Simulation summary

We ran vdW-DF3-opt1 on CaLaPtSi [Pm] and found that its volume is 24 Å³/atom.
When BaAl3GaO7 [P6_3] is calculated with DFT-HSE06, the volume is 12 Å³/atom.
When a 2D sheet of Zr2Sn3S7Se3 [Cm] (2-layer) is calculated with DFT (LDA), the electron affinity is 5.6 eV.
We ran DFT-HSE06 on Sn substituting for In in In2AlSb3 [Cm] (1 in 10) and found that its calculated widest gap near the Fermi level is 0.560 eV and its calculated gap between filled and empty levels is 0.000 eV.
When a neutral Se vacancy in CuSeO4 [C2/c] (36-atom cell) is calculated with DFT-PBEsol, the net spin moment of the cell is 2 μB and the largest spin moment on one atom is 0.599 μB.
When ZnHg3S2Se2 [C2] is calculated with DFT-PBEsol, the bulk modulus is 59 GPa.
We ran DFT-PBEsol on the V_H (q = 0) defect (site 2 of 2) in CaH2ZnSiO5 [Cc] (40-atom supercell) and found that its net spin moment of the cell is 1 μB and its largest spin moment on one atom is 0.246 μB.
When Sr2Cu2Zn [C2/m] is calculated with DFT (LDA), the density of states within about 0.4 eV of the Fermi level is 0.524 states/eV per atom.
We ran DFT-HSE06 on the Hf_Zr defect in K2ZrTaO6 [Fm-3m] (1 out of 4) and found that its density of states within about 0.4 eV of the Fermi level is 0.394 states/eV per atom.
We ran DFT-r2SCAN on the Si_As defect in Ba4AsSe2Cl [P2/m] (1 out of 4) and found that its lattice constant a is 8.113 Å, its lattice constant b is 4.694 Å, its lattice constant c is 8.159 Å, its mean distance from the doped site to its 6 nearest neighbours is 3.319 Å and its change in volume per atom is 0.367 %.
When CaInGaF6 [P312] is calculated with AM05 (remark: doubtful: it includes the strain energy of another functional's geometry), the energy of formation is -2.8 eV/atom.
We ran MACE-MPA-0 (machine-learned potential) on W2Au10Zn3Pd [Amm2] and found that its transverse speed of sound in a polycrystal is 1.218 km/s and its elastic Debye temperature is 160.1 K.
When the (11-20) surface plane of BeHfSi [P6_3/mmc] (5.5 Å thick film) is calculated with LAK (remark: doubtful: it includes the strain energy of another functional's geometry), the surface energy is 2.4 J/m2.
When the (100) surface plane of Tl2ZnF4 [I4/mmm] (6.2 Å thick film) is calculated with DFT-PBEsol, the electron affinity is 3.0 eV.
We ran MS-PBEl on the V_In (q = 0) defect (site 1 of 2) in In5AlAs6 [P31m] (36-atom supercell) (remark: doubtful) and found that its net spin moment of the cell is 0.495 μB and its largest spin moment on one atom is 0.066 μB.
When a (100) surface slab of CaZnGa3 (thickness of about 8 Å, with substitution of the outermost Ca by Eu) is calculated with DFT-HSE06, the work function is 3.9 eV.